Computed values

## K<sub>3</sub>SbTe<sub>4</sub> (I-43m)
PBE results
volume: 39.9 A^3/atom

## SrCuNiAs<sub>2</sub> (I-4m2), +3% uniaxial strain along [100]
PBEsol results
volume: 17.8 A^3/atom

## Na<sub>2</sub>PO<sub>8</sub>Cl (P3), +3% uniaxial strain along [0001]
RPBE results
remark: doubtful: it relaxed to a cell whose proportions differ from the given one's by over 8%
volume: 23.9 A^3/atom

## CdHg<sub>2</sub>Zn<sub>3</sub>O<sub>6</sub> (Cm)
LDA results
volume: 13.7 A^3/atom